Simulation summary

formula, space group, system, functional, remark, computed E_gap [eV]
Th3AsN3, R-3, -, HSE06 hybrid DFT, -, 1.00
strontium thorate (SrThO3), Pnma, -, HSE06 hybrid DFT, -, 5.49
BaInBi, P3m1, -, r²SCANh, -, 0.81
Mg3ZnTe4 (magnesium zinc telluride), I-42m, -, HSE06 hybrid DFT, -, 2.93
Ra2ZrS4 (radium zirconium sulfide), Pnma, -, HSE06 hybrid DFT, -, 3.46
La2NiAl6Si4 (lanthanum nickel aluminum silicide), R-3m, -, r2SCAN meta-GGA, -, 0.00
CaCd2O3 (calcium cadmium oxide), P-3m1, -, r2SCAN meta-GGA, -, 1.48
Ag26MgF27 (silver magnesium fluoride), Fm-3m, -, r2SCAN meta-GGA, -, 0.00
HoAgS2 (holmium silver sulfide), P3m1, -, r²SCAN+rVV10, 4f levels left out, 2.44
NdK3As2S8, C2/c, start: r²SCAN, GW (G0W0@r²SCAN), 4f levels left out, 3.56
ZnIn2SnO6, Ibca, -, DD-r²SCANH with spin-orbit coupling, -, 3.59
BiScSe (bismuth scandium selenide), P4/nmm, -, HSE06 with spin-orbit coupling, -, 0.00